Cu2SiSe3 (P31) by r2SCAN+D4 => static ε_r 12.0
ZrSc4N4 (Cm) by r2SCAN => calculated bandgap energy 0.00 eV
monoclinic TaLaO4 by MPB, on r2SCAN with the gap of HSE06 => short-wavelength limit of anomalous group-velocity dispersion in a waveguide 575 nm
half-Heusler MnCoSb (F-43m) by r2SCAN => ρ 7.84 g/cm³, energy relative to competing phases 48 meV/atom, cohesive energy 3.64 eV per atom, Fermi-level density of states 0.68 per eV per atom
Bi5Cu4S10 (C2/m), (20-1) surface by PBEsol => E_surf 0.28 J/m^2
Pd2In3 (P-3m1) by r2SCAN+rVV10 => bulk modulus 113 GPa
Ir2Al2O7 (I-4m2) by r2SCAN (remark: the magnetic order is undecided) => largest atomic magnetic moment 0.45 μ_B, magnetization 0.21 T, absolute value of the spin polarization at E_F 97 %, E(lowest non-FM order) − E(FM) 4 meV per magnetic atom
Zr4ON3 (Cmmm) by optB86b-vdW => total magnetic moment per atom 0.00 Bohr magnetons per atom
LaC (I4/mmm) by r2SCAN+rVV10 => largest atomic magnetic moment 0.65 μ_B, magnetization 0.27 T, absolute value of the spin polarization at E_F 56 %, E(lowest non-FM order) − E(FM) 5 meV per magnetic atom
RuSeS (P213) by DD-r2SCANH with spin-orbit coupling => calculated bandgap energy 1.01 eV
InBiO2 (P63/mmc) by HSE06, with a core hole => HSE06 site-to-site O 1s BE range (max − min) 0.00 eV
CaLaMgTaO6 (Pc) by HSE06 => calculated bandgap energy 5.88 eV
Ga2Ca3N4 (C2/c) by r2SCAN => atomic volume 13.7 Å3/atom
beta-AuSe by rev-vdW-DF2 => ρ 9.83 g/cm³, energy relative to competing phases -29 meV/atom, Fermi-level density of states 0.12 per eV per atom
Ga8CoLi2 (P4/mmm) by G0W0@r2SCAN => G0W0 electron lifetime at 2 eV 10.9 fs, G0W0 electron inelastic mean free path at 2 eV 9.9 nm, G0W0 electron inelastic mean free path at 5 eV 2.6 nm, G0W0 quasiparticle lifetime of holes 2 eV below the Fermi level 4.8 fs, hole λ_inel (2 eV, G₀W₀) 2.2 nm
corundum-type V2O3 (R-3c) by HSE06, on the structure from r2SCAN+U => high-frequency dielectric constant 5.70
Mg4TeSe2S (P-4m2) by r2SCAN+rVV10 => atomic volume 26.8 Å3/atom
MgCdSi2P4 (I-4) by r2SCAN => high-frequency dielectric constant 8.64, lowest optical phonon frequency ω_opt(Γ) 92 cm⁻¹, maximum phonon frequency ω_max at Γ (with NAC) 512 cm⁻¹, largest principal static dielectric constant 11.1
WZ GaAs by HSE06 => calculated direct gap E_g^dir 1.29 eV, ρ 5.24 g/cm³, energy relative to competing phases 11 meV/atom [measured: GaAs (F-43m): density = 5.34 g/cm³ (single crystal); GaAs (cubic, F-43m): band gap = 1.4 eV (298 K)]
SnTiSc (P4/nmm) by r2SCAN => formation enthalpy -0.59 eV per atom
Cs3Ag3P2 (R-3m) by a model fitted to full electron-phonon transport (PBEsol, on bands fitted to HSE06's, with spin-orbit coupling) => maximum p-type power factor (direction-averaged, from a model fitted to full matrix elements) 3.7 μW/(cm K²)
Ru2Bi2O7 pyrochlore by r2SCAN => Debye average elastic wave velocity (v_m) 3.50 km s⁻¹, longitudinal sound velocity along the fastest direction 5.92 km s⁻¹, minimum sound velocity over all directions 3.04 km s⁻¹, acoustic impedance Z (polycrystal) 51.8 MRayl, Cahill's glass limit of the phonon thermal conductivity at room temperature 1.08 W/(m·K)
wolframite TaInO4 (P2/c) by Boltzmann equation in r2SCAN => r2SCAN BTE coherent share of κ_lat at room temperature 2.60 %, r2SCAN Boltzmann-transport lattice thermal conductivity anisotropy (highest/lowest direction) at room temperature 1.68, lattice thermal conductivity along the least conductive direction at room temperature (BTE, r2SCAN) 9.54 W/(m·K), mean phonon Γ/ω (r2SCAN, 300 K) 1.4 %, average lattice thermal conductivity at room temperature (r2SCAN) 12.76 W/(m·K)
Ga2PdMg4 (Cmmm) by r2SCAN => atomic volume 18.7 Å3/atom
SnV4O12 (C2) by r2SCAN => high-frequency dielectric constant 3.78, lowest optical phonon frequency ω_opt(Γ) 70 cm⁻¹, maximum phonon frequency ω_max at Γ (with NAC) 1075 cm⁻¹
MnLi2GeO4 (Pmn21) by r2SCAN+U => formation enthalpy -2.18 eV per atom
ZnBeSi2P4 (I-4), temperature: 300, grain: 20, mass of: P, mass: 74.9 by Boltzmann equation in r2SCAN, with P's mass set to 74.9 => wave-like tunneling fraction of the lattice thermal conductivity at room temperature from the Boltzmann transport equation in r2SCAN with the mass of one element altered 0.13 %, Γ_4ph/Γ_total of heat-carrying phonons at room temperature (r2SCAN, BTE, mass of one element changed) 6.0 %, phonon MFP at 50% κ_L accumulation at room temperature from the r2SCAN BTE with the atomic mass of one element modified 466.5 nm, a-axis lattice thermal conductivity κ_lat at room temperature with mass substitution on one element (r2SCAN, phonon BTE) 49.73 W/(m·K), b-axis lattice thermal conductivity at room temperature (BTE, r2SCAN) with the atomic mass of one element changed 49.73 W/(m·K), c-axis lattice thermal conductivity at room temperature from the Boltzmann transport equation in r2SCAN with the atomic mass of one element altered 47.61 W/(m·K)
Ca2V3O8 (C2/m) by HSE06 => birefringence at 193 nm from the HSE06 band structure 0.219, HSE06 refractive index at 193 nm 2.17
pyrite-type MgSe2 by r2SCAN+rVV10 => atomic volume 22.2 Å3/atom
Ni2ScB2C (I4/mmm) by r2SCAN => ρ 5.43 g/cm³, energy relative to competing phases -4 meV/atom, cohesive energy 6.09 eV per atom, Fermi-level density of states 0.54 per eV per atom
Ge by HSE06 with spin-orbit coupling where it matters, at 300 K => HSE06 electron DOS mass 0.56 m0
InSe2 (P21/c) by AMSET without the carriers' screening of phonons (r2SCAN's bands fitted to HSE06's, with spin-orbit coupling) => POP share of the total electron scattering rate at 600 K (pure crystal) 95 %, n-type power factor anisotropy at 600 K (AMSET, best-axis peak over worst-axis value at the same doping) 2.6, AMSET power factor at 600 K and optimal electron doping along the most favourable axis 14.4 μW/(cm K²), n-type electrical conductivity from AMSET at a carrier density of 10¹⁹ cm⁻³ and T = 600 K 104 S/cm, μ_e (n = 10¹⁹ cm⁻³, 600 K, AMSET) 65 cm2/V·s